| Compound | Symmetry | Theory | Result |
|---|---|---|---|
| MgMnFeS3 | P4/nmm | r2SCAN+rVV10 | mass per unit volume 3.65 g/cm3; energy relative to competing phases 35 meV atom⁻¹; cohesive energy 4.31 eV atom⁻¹; density of states at the Fermi energy 0.13 per eV per atom |
| monoclinic AlAs4GaMn2O16 | C2, No. 5 | r2SCANh | mass per unit volume 3.61 g/cm3 |